When a Rh monomer on bare InAs(110) is calculated with r²SCAN+rVV10, the minimum adatom–As distance at the TS of the lowest-barrier hop is 2.38 Å, the height h at the TS of the most favorable hop, above the top atom of the clean surface is -0.49 Å, the q_Bader(TS), lowest-barrier hop is -0.29 e and the absolute value of the Hirshfeld-projected spin moment on the adatom, easiest-hop TS is 0.62 μ_B.